First-principles data

Within DFT (r2SCAN), Ti3Fe9Al4 in P4/mmm, No. 123 is found to have a V/N of 12.9 A^3/atom.
Ca2PdSe in R-3m, No. 166 was studied in r²SCANh, where its E_f equals -1.38 eV/atom.
Within DFT (r2SCAN), Ti4Mn2CoSn in R-3m, No. 166 is found to have a magnetic moment of 0.32 Bohr magnetons per atom.
A (021) slab of Y2C2Te in Pnma, No. 62 was studied in r²SCAN+rVV10, where its specific surface energy equals 1.16 J m⁻².
Within optB86b-vdW, Si2Se3 in R-3, No. 148 is found to have an energy per unit area required to peel a layer from the bulk of 18.4 meV/Å².
Within r²SCAN+rVV10, a (110) slab of HfNiGe in F-43m, No. 216 (non-spin-polarized) is found to have a specific surface energy of 2.64 J m⁻².
Mg2Ni3Pt in R-3m, No. 166 was studied in DFT (r2SCAN), where its V/N equals 13.8 A^3/atom.
Within RPBE, Cu13Ta6Nb6O36 in C2/m (compare: mixture) is found to have a RPBE equilibrium volume of 14.81 A^3/atom, a formation energy computed using the RPBE functional of -1.857 eV/atom and a maximum atomic moment m_max at the RPBE level of 0.07 Bohr magnetons.
In the lab, SnO2 (P42/mnm) shows a formation enthalpy of -138.8 kcal/mol (rutile). rutile tin dioxide in P42/mnm, No. 136 was studied in hybrid DFT (HSE06), where its E_f equals -1.68 eV/atom.
Within hybrid DFT (HSE06), Ba5CuO(PO4)3 in P63/m, No. 176 is found to have a calculated minimum direct band gap of 4.21 eV, a calculated energy gap including spin-orbit interaction of 4.16 eV, a mass per unit volume of 4.92 g/cm^3 and a formation energy with respect to competing phases of -2 meV/atom.
OsSi2P4 in Pc, No. 7 was studied in an optimally tuned hybrid (PBE-based), where its short-range HFX fraction αSR (tuned) equals 9.3 % and its spatial spread of the Wannier orbital on which the hybrid functional is tuned equals 2.40 Å².
Within DFT (r2SCAN), Ac3GeS2 in C2/c, No. 15 is found to have a magnetic moment of 0.00 Bohr magnetons per atom.
Within DFT (r2SCAN), the (131) surface of SrTm2O4 in Cmcm is found to have a specific surface energy of 1.20 J m⁻².
CaTb3Y12N16 in P4/mmm, No. 123 was studied in DFT (r2SCAN), where its V/N equals 14.9 A^3/atom.
Within DFT (r2SCAN), a (0001) slab of Zr9In4C6 in R-3m, No. 166 (slab: large) is found to have a ΔE_CO* (r2SCAN) of -0.10 eV.
Within DFT (r2SCAN), Hf26N35 in C2/m, No. 12 (remark: the magnetic order is undecided) is found to have a maximum on-site magnetic moment of 0.17 Bohr magnetons, a magnetisation μ0M of 0.01 T, a spin polarization ratio at the Fermi energy (absolute value) of 36 % and an E(lowest non-FM order) − E(FM) of 0.0 meV per magnetic atom.
NaAg2Mg2Ga3S8 in P-4, No. 81 was studied in hybrid DFT (HSE06), where its magnetic moment equals 0.00 Bohr magnetons per atom.
Within DFT (r2SCAN), Ti3CrC4 in C2/m is found to have a V/N of 9.8 A^3/atom.
Within DFT (LDA), a neutral vacant Cu site in Ti4CuAu3 in Pmm2, No. 25 (Cu-rich growth conditions) is found to have a defect formation enthalpy ΔHf of 1.87 eV.
LiMn11Ge11O33(CO3) in P1, No. 1 was studied in hybrid DFT (HSE06), where its mass per unit volume equals 4.64 g/cm^3 and its formation energy with respect to competing phases equals 28 meV/atom.
The (100) surface of LuPa3N4 in Cmmm was studied in DFT (r2SCAN), where its specific surface energy equals 1.68 J m⁻².
Within DFT (r2SCAN), BaWS4 in Pnna, No. 52 is found to have an E_f of -1.27 eV/atom.
Within DFT (r2SCAN), a Na interstitial in Na2CaAl2SiO4(PO4)2 in Ibca, No. 73 is found to have a binding energy for single-Na insertion of -4.66 eV, a relaxation volume Ω_rel of an interstitial sodium atom of 15.9 Å3, an insertion voltage V_ins (one Na atom added) of -4.66 V, a Na-induced change in net cell magnetic moment (one atom added) of 0.00 Bohr magnetons and an onset potential for sodium insertion of -4.66 V.
SrMgSi in P4/nmm was studied in vdW-DF-cx, where its E_f equals -0.45 eV/atom.